Calculated properties

[r²SCAN+U] cubic calcium nickel manganese oxide (CaNi3Mn4O12) in Im-3: volume per atom = 9 Å³ per atom